DFT results

[BEEF-vdW] AlMoPtW [F4̄3m, cubic]: near-Fermi-level density of states (DOS, window half-width ≈ 0.2 eV) = 0.795 states/eV per atom, Fermi velocity averaged over the Fermi surface = 3.314 10⁵ m/s
[r2SCAN] In₂NNi₆ [Fm3̄m, cubic]: near-Fermi-level density of states (DOS, window half-width ≈ 0.2 eV) = 0.586 states/eV per atom, arithmetic mean of the Voigt and Reuss shear moduli = 56.33 GPa, Young's modulus E in the Hill approximation = 152.8 GPa, elastic stiffness constant C11 = 223.8 GPa, elastic stiffness constant C12 = 153.4 GPa, elastic stiffness constant C44 = 77.22 GPa
[r2SCAN] O₆PPbPt [P312, trigonal], lattice parameters set to PtPbAsO₆ values: near-Fermi-level density of states (DOS, window half-width ≈ 0.2 eV) = 0.686 states/eV per atom
[LDA] ordered Mn₂Ga₀.₅Al₀.₅ [Cmmm, orthorhombic], (001) plane strained biaxially by -2.4%: near-Fermi-level density of states (DOS, window half-width ≈ 0.2 eV) = 0.983 states/eV per atom
[WC] TiRh2Zn [Fm-3m]: near-Fermi-level density of states (DOS, window half-width ≈ 0.2 eV) = 0.163 states/eV per atom, Fermi velocity averaged over the Fermi surface = 4.400 10⁵ m/s
[r2SCAN] CoFe₂Ni₃ [P2/m, monoclinic]: near-Fermi-level density of states (DOS, window half-width ≈ 0.2 eV) = 0.565 states/eV per atom, spin polarization P close to the Fermi level = -51.24 %, maximum local spin moment = 3.015 Bohr magnetons
[WC] Ni₂ZnZr [P4/mmm, tetragonal], lattice parameters set to MgZrNi₂ values: near-Fermi-level density of states (DOS, window half-width ≈ 0.2 eV) = 0.767 states/eV per atom, Fermi velocity averaged over the Fermi surface = 3.393 10⁵ m/s
[PBEsol] GaLaZn₃ [I4mm, tetragonal]: near-Fermi-level density of states (DOS, window half-width ≈ 0.2 eV) = 0.407 states/eV per atom, arithmetic mean of the Voigt and Reuss shear moduli = 47.16 GPa, Young's modulus E in the Hill approximation = 118.6 GPa, elastic stiffness constant C11 = 153.2 GPa, elastic stiffness constant C12 = 30.52 GPa, elastic stiffness constant C13 = 61.62 GPa
[vdW-DF2] AgBaGaZn₂ [Imm2, orthorhombic], P = 3 GPa: near-Fermi-level density of states (DOS, window half-width ≈ 0.2 eV) = 0.547 states/eV per atom
[HSE06] YZn₆Zr [P6̄m2, hexagonal]: near-Fermi-level density of states (DOS, window half-width ≈ 0.2 eV) = 0.379 states/eV per atom
[HISS] AgHf₂Zr [P4/mmm, tetragonal], lattice parameters set to Hf₂NbAg values (remark: doubtful: it relaxed to a cell whose proportions differ from the given one's by over 8%): near-Fermi-level density of states (DOS, window half-width ≈ 0.2 eV) = 0.675 states/eV per atom, Fermi velocity averaged over the Fermi surface = 3.596 10⁵ m/s
[r2SCAN+D3(BJ)] CSc₂ [P6₃mc, hexagonal]: near-Fermi-level density of states (DOS, window half-width ≈ 0.2 eV) = 0.668 states/eV per atom
[LDA] CuNb₂Pt [I4/mmm, tetragonal]: near-Fermi-level density of states (DOS, window half-width ≈ 0.2 eV) = 0.681 states/eV per atom, Fermi velocity averaged over the Fermi surface = 5.627 10⁵ m/s
[PBEsol] RuSn₃Sr [I4mm, tetragonal]: near-Fermi-level density of states (DOS, window half-width ≈ 0.2 eV) = 0.708 states/eV per atom, Drude plasma energy ħω_p averaged over directions = 3.677 eV, ω_p (basal plane) = 3.632 eV, Drude plasma frequency for light polarized along c = 3.767 eV, orientationally averaged ρλ figure of merit = 15.46 10⁻¹⁶ Ω m², product of resistivity and electron mean free path in the ab plane = 15.02 10⁻¹⁶ Ω m²
[PBEsol] Sn2Cd3SSe4 [R3m], on the lattice of Sn2Ge3SSe4: near-Fermi-level density of states (DOS, window half-width ≈ 0.2 eV) = 0.092 states/eV per atom
[r2SCAN] Sr2IrSnN2 [Pmmm]: near-Fermi-level density of states (DOS, window half-width ≈ 0.2 eV) = 0.240 states/eV per atom, Drude plasma energy ħω_p averaged over directions = 4.367 eV, orientationally averaged ρλ figure of merit = 20.85 10⁻¹⁶ Ω m²
[SOGGA11] AlHfIr₂ [Fm3̄m, cubic]: near-Fermi-level density of states (DOS, window half-width ≈ 0.2 eV) = 0.882 states/eV per atom, Fermi velocity averaged over the Fermi surface = 3.226 10⁵ m/s, Drude plasma energy ħω_p averaged over directions = 4.875 eV, orientationally averaged ρλ figure of merit = 8.251 10⁻¹⁶ Ω m²
[HSE06] C₄Ti₃W [P6̄m2, hexagonal]: near-Fermi-level density of states (DOS, window half-width ≈ 0.2 eV) = 0.576 states/eV per atom
[OFR2] Ag₂In₄Sc [P4/mmm, tetragonal]: near-Fermi-level density of states (DOS, window half-width ≈ 0.2 eV) = 0.385 states/eV per atom
[r2SCAN+rVV10] Co2AlSi2 [P-3m1], +3% biaxial strain in the (0001) plane, other dimensions held: near-Fermi-level density of states (DOS, window half-width ≈ 0.2 eV) = 0.327 states/eV per atom
[HSE03] MoNb [Fd3̄m, cubic]: near-Fermi-level density of states (DOS, window half-width ≈ 0.2 eV) = 0.607 states/eV per atom, Fermi velocity averaged over the Fermi surface = 8.177 10⁵ m/s, arithmetic mean of the Voigt and Reuss shear moduli = 63.45 GPa, Young's modulus E in the Hill approximation = 174.6 GPa, elastic stiffness constant C11 = 395.6 GPa, elastic stiffness constant C12 = 155.0 GPa
[TPSS] Cu₆PtZn [P4/mmm, tetragonal]: near-Fermi-level density of states (DOS, window half-width ≈ 0.2 eV) = 0.290 states/eV per atom
[HISS] AsTeZn [Pmn2₁, orthorhombic], lattice parameters set to CoAsTe values: near-Fermi-level density of states (DOS, window half-width ≈ 0.2 eV) = 0.338 states/eV per atom
[optB86b-vdW] CHf₂N₃Zr₂ [P3̄m1, trigonal]: near-Fermi-level density of states (DOS, window half-width ≈ 0.2 eV) = 0.267 states/eV per atom
[LDA] CGe₅Sn₂ [Cmm2, orthorhombic], (100) plane strained biaxially by +1.6%: near-Fermi-level density of states (DOS, window half-width ≈ 0.2 eV) = 0.118 states/eV per atom, total energy per atom referenced to zero strain = 5.513 meV/atom, average in-plane stress (tensile positive) = 2.359 GPa
[HSE06] SrMg2CuGa [I4mm], on the lattice of SrMg2AuGa: near-Fermi-level density of states (DOS, window half-width ≈ 0.2 eV) = 0.571 states/eV per atom
[rVV10] Se₃SnTe₃Zr₂ [Cm, monoclinic]: near-Fermi-level density of states (DOS, window half-width ≈ 0.2 eV) = 0.375 states/eV per atom, arithmetic mean of the Voigt and Reuss shear moduli = 13.86 GPa, Young's modulus E in the Hill approximation = 35.93 GPa, Poisson's ratio ν_H in the Hill approximation = 0.296
[r2SCAN+rVV10] AgCu₂ [I4/mmm, tetragonal]: near-Fermi-level density of states (DOS, window half-width ≈ 0.2 eV) = 0.286 states/eV per atom
[r2SCAN] Rh₃Sb [Pm3̄m, cubic], (001) plane strained biaxially by +2.4%: near-Fermi-level density of states (DOS, window half-width ≈ 0.2 eV) = 0.529 states/eV per atom, Fermi velocity averaged over the Fermi surface = 3.427 10⁵ m/s, total energy per atom referenced to zero strain = 17.76 meV/atom, average in-plane stress (tensile positive) = 7.493 GPa
[rVV10+SOC] NbS₂Se₄Sn₂ [P3m1, trigonal]: near-Fermi-level density of states (DOS, window half-width ≈ 0.2 eV) = 0.360 states/eV per atom
[LDA] AsCaNNi [P4/nmm, tetragonal]: near-Fermi-level density of states (DOS, window half-width ≈ 0.2 eV) = 0.412 states/eV per atom
[HSEsol] CuGaNi₂ [P4/mmm, tetragonal]: near-Fermi-level density of states (DOS, window half-width ≈ 0.2 eV) = 0.205 states/eV per atom